First-principles data

Ga5Al3Sb2As6 (space group Amm2) by DFT (LDA) (remark: doubtful: it includes the strain energy of another functional's geometry) -> heat of formation -0.30 eV per atom